DFT results

formula  space group  system  method  remark  result  measured
Cu2S2SeSi (010)  No. 44  film 11.0 angstroms in thickness  DFT (r2SCAN)  -  surface formation energy 0.37 J/m²  -
CdO (110)  No. 140  film 10.8 angstroms in thickness  hybrid DFT (HSE06)  -  calculated minimum direct band gap 2.119 eV  bulk CdO (Fm-3m): smallest direct gap 2.28 eV
AuIr2Zn3  No. 12  In on the Zn site (8-fold site), 1 out of 12  DFT (r2SCAN)  -  unit cell dimension a 4.250 angstrom; length of lattice vector b 12.82 angstrom; unit-cell edge length c 3.173 angstrom; mean distance between the dopant and its 8 nearest neighbours 2.705 angstrom; relative variation of the volume per atom 2.308 %  -
Al6Co3PtRh2  No. 38  -  DFT (PBEsol)  doubtful  spin polarisation of the electronic states near the Fermi level 5.77 %  -